Calculated properties

[r2SCAN] HfZrO4 (space group Pc), at 8 GPa: volume = 11.1 Å³/atom
[SevenNet-0 (machine-learned potential)] MgCdZrGeO6 (space group R3): elastic constant C44 = 75.08 GPa, Poisson's ratio (Hill average) = 0.302, longitudinal speed of sound in a polycrystal = 6.824 km/s, transverse speed of sound in a polycrystal = 3.631 km/s, elastic Debye temperature = 533.7 K
[LDA] rhombohedral Ag2SiTeO6 (space group R3), (0001) biaxial strain, ε = +3.6%: lattice constant a = 5.147 Å, lattice constant c = 15.92 Å, density = 6.376 g/cm³, mean distance to the nearest neighbour = 1.936 Å, shortest distance from Si to its first shell of neighbours = 1.812 Å, longest distance from Si to its first shell of neighbours = 1.841 Å
[PBE] ZrTiSi2 (space group Pmn21), -3% biaxial strain in the (001) plane: lattice constant a = 3.616 Å, lattice constant b = 6.568 Å, lattice constant c = 5.268 Å, density = 5.183 g/cm³, mean distance to the nearest neighbour = 2.499 Å, shortest distance from Si to its first shell of neighbours = 2.400 Å
[PBE+U] Cr2HfO5 (space group C2/c): largest spin moment on one atom = 2.960 μB
[LDA] delta′-niobium mononitride, (0001) biaxial strain, ε = +3%: density of states within about 0.2 eV of the Fermi level = 0.259 states/eV per atom, mean Fermi velocity = 4.975 10⁵ m/s, energy relative to the unstrained cell = 41.43 meV/atom, mean in-plane stress, positive in tension = 20.67 GPa
[AM05] monoclinic FeCoNi2Si8 (space group Cm): density of states within about 0.4 eV of the Fermi level = 0.303 states/eV per atom
[LDA] rhombohedral MgHfBi2 (space group R-3m): calculated band gap = 0.00 eV